First-principles data

formula  space group  functional  result
monoclinic BaPd2BiAs  P2_1/m  DFT-r2SCAN  worst-axis ρ0λ 92.2 ×10⁻¹⁶ Ω m²
BaPt2SbAs  P21/m  DFT-r2SCAN  width of the photon-energy range with hyperbolic dispersion 0.00 eV; ⟨ε2^inter⟩ (800–2500 nm) 26
monoclinic Ti3OCl7  Cm  r2SCAN+U+rVV10  in-plane effective electron mass m*e,∥ 43 m_0; density of states effective mass for electrons 24 m_0; CB effective density of states at 300 K 3e+21 cm⁻³; spacing of the two lowest conduction bands in the spin channel of the CBM 0.01 eV; valence-band hole effective mass 17 m_0; in-plane effective mass of holes 12 m_0
orthorhombic SrAu3Ga5  Cmcm  DFT-r2SCAN  density of states at the Fermi level 0.26 per eV per atom